Computed values

Q: What does hybrid DFT (HSE06) give for an Al atom (bonded to 3 O at 1.71 to 1.75 Å and 1 N at 2.05 Å; bonded to the added N; 2.1 Å into the amorphous Al2O3 from the interface) at an O vacancy with 2 N in place of 2 O beside it (charge +6; 0.1 Å into the amorphous Al2O3 from the interface) in a stack of amorphous Al2O3 film on amorphous InGaZnO4 (remark: one small model of the interface; includes a wider rearrangement of the stack; an unsure alignment; atoms move off their sites)?
A: The ground-state intrinsic atomic orbital (IAO) charge on the aluminum atom is 1.38 e.

Q: What does hybrid DFT (HSE06) give for an Al atom (bonded to 4 O at 1.73 to 1.85 Å; 2.3 Å from the defect's centre; 3.6 Å into the amorphous Al2O3 from the interface) at an O vacancy (charge 0; 5.2 Å into the amorphous Al2O3 from the interface) in a stack of amorphous Al2O3 film on amorphous SiO2 (remark: one small model of the interface)?
A: The ground-state intrinsic atomic orbital (IAO) charge on the aluminum atom is 1.27 e.

Q: What does hybrid DFT (HSE06) give for an Al atom (bonded to 5 O at 1.78 to 1.96 Å; 3.5 Å from the defect's centre; 2.3 Å into the amorphous Al2O3 from the interface) at interstitial H (charge +1; 1.8 Å into the amorphous Al2O3 from the interface) in a stack of amorphous ZrO2 film on amorphous Al2O3 (remark: one small model of the interface)?
A: The ground-state intrinsic atomic orbital (IAO) charge on the aluminum atom is 1.32 e.